Compound, System, Functional, Remark, Result
RhCl(CO)₂* dissociation into RhCl(CO)* and CO* on Cl-precovered Rh(111) (3.0 Cl/nm²), simulation cell of 1.01 nm² in the surface plane, RPBE//rev-vdW-DF2, -, "activation energy (Ea) relative to the adsorbed reactant state 0.17 eV; reverse reaction barrier with respect to separately adsorbed products 0.72 eV; energy of the activated complex relative to the reactant in the gas phase -1.48 eV; transition-state destabilisation relative to the clean surface, both energies referenced to the gas (positive = less stable) 0.19 eV"
scission of surface-bound CCHCHCC into surface-bound CHCC and CHC on Mo(111), -, RPBE//rev-vdW-DF2, a much lower path may exist, activation energy (Ea) relative to the adsorbed reactant state 1.32 eV
reaction CH3C(CH2)C(CH3)CH3* → dmbd* + H* on Ru(0001), "dmbd: 2,3-dimethylbutadiene", optB88-vdW//rev-vdW-DF2, the same calculation in rev-vdW-DF2 missed its lab check, activation energy (Ea) relative to the adsorbed reactant state 0.38 eV
scission of surface-bound C₂H₅ into surface-bound CH₃ and CH₂ on Ni(111), -, RPBE//rev-vdW-DF2, -, activation energy (Ea) relative to the adsorbed reactant state 1.07 eV
"loss of one H atom from adsorbed CH₃N(CH)CH₂ to the Al/Rh-terminated RhAl(110) surface, leaving CH₃N(CH)CH* and H*", -, RPBE//rev-vdW-DF2, -, activation energy (Ea) relative to the adsorbed reactant state 0.90 eV
reaction O2* → 2 O* on Mo/Si-terminated tetragonal MoSi2(110), -, r²SCAN+rVV10//rev-vdW-DF2, the same calculation in rev-vdW-DF2 missed its lab check; it probably has a faster way to split; the saddle is mainly another motion than the bond's breaking, activation energy (Ea) relative to the adsorbed reactant state 0.14 eV; energy of the activated complex relative to the reactant in the gas phase -2.56 eV
reaction Al(Me-amd)(CH3)* → Al(CH3)* + Me-amd* on Al-terminated RuAl(100), "Me-amd: N,N'-dimethylacetamidinate", rev-vdW-DF2, this method missed its lab check, activation energy (Ea) relative to the adsorbed reactant state 0.66 eV
the reaction Mo(NH)Cl4* → Mo(NH)Cl3* + Cl* on Mo/N-terminated β-Mo2N(001), -, optB88-vdW//rev-vdW-DF2, the same calculation in rev-vdW-DF2 missed its lab check, activation energy (Ea) relative to the adsorbed reactant state 0.20 eV